{"formula": "LaPPd", "sg": "P6₃/mmc", "xc": "r2SCAN meta-GGA", "⟨ε2^inter⟩ (800–2500 nm)": 4.9}
{"formula": "C₂CaCoMn", "sg": "I4̄m2", "xc": "r2SCAN meta-GGA", "⟨ε2^inter⟩ (800–2500 nm)": 19}
{"formula": "CaZn2Al5", "sg": "Immm", "xc": "r2SCAN meta-GGA", "⟨ε2^inter⟩ (800–2500 nm)": 58}